DFT results

formula; symmetry; theory; result
CaNi2Si2; P4/nmm; r2SCAN meta-GGA; "electrons per atom (filled shells, Ni 3d) 8.9; band centre from the Fermi level (filled shells, Ni 3d) -2.34 eV; electrons per atom (filled shells, Si 3p) 3.2; band centre from the Fermi level (filled shells, Si 3p) -3.43 eV"
NaNpO2(CO3); Pmn2_1; r2SCAN+U; "electrons per atom (filled shells, O 2p) 4.6; band centre from the valence band top (filled shells, O 2p) -3.82 eV"
CrMo2Te2Se4; Pc; r2SCAN+rVV10; "electrons per atom (filled shells, Cr 3d) 5.1; band centre from the Fermi level (filled shells, Cr 3d) -2.08 eV; electrons per atom (filled shells, Mo 4d) 5.2; band centre from the Fermi level (filled shells, Mo 4d) -3.33 eV; electrons per atom (filled shells, Te 5s) 1.8; band centre from the Fermi level (filled shells, Te 5s) -11.46 eV"
Ni5SiB; P4/mmm; r2SCAN meta-GGA; "electrons per atom (filled shells, Ni 3d) 8.8; band centre from the Fermi level (filled shells, Ni 3d) -2.06 eV; electrons per atom (filled shells, Si 3p) 3.0; band centre from the Fermi level (filled shells, Si 3p) -4.94 eV; electrons per atom (filled shells, B 2p) 2.9; band centre from the Fermi level (filled shells, B 2p) -4.15 eV"